Computed values

* GeLi$_{2}$MoO$_{6}$ [No. 148], strained +4.5% in shear between [11$\bar{2}$0] and [1$\bar{1}$00]: WC elastic strain energy 7.203 meV per atom, shearing stress 5.335 GPa
* CsF$_{6}$HgMnRb [No. 129]: DFT-r2SCAN net magnetization 0.30 μ_B/atom
* FeSbS2Se2 [P-6m2]: LAK (remark: not the ground state) net magnetization 0.53 μ_B/atom
* Cd$_{2}$MgS$_{4}$Zn [No. 156]: BLYP (remark: doubtful: it includes the strain energy of another functional's geometry) heat of formation -1.05 eV/atom